Simulation summary

Q: What does GW (G0W0@PBE) give for AlGaN2 [P3m1]?
A: The calculated direct gap Eg,dir is 4.063 eV.

Task: estimate the PW91 result for the Ba-Bi compound Ba4Bi3 [I-43d, no. 220] ((111) biaxial strain, ε = +1.5%).
Answer: calculated E_gap 0.0 eV

Q: What does r²SCAN give for In2AlAs2Sb [P3m1, no. 156] (-2.4% biaxial strain parallel to (0001), zero out-of-plane strain)?
A: The E_strained − E_unstrained is 14.61 meV/atom and the average of the two in-plane principal stresses (tension taken as positive) is -3.568 GPa.

Task: estimate the GGA-PBEsol result for In2Al2As3Bi [Pm, no. 6].
Answer: bulk modulus B 55 GPa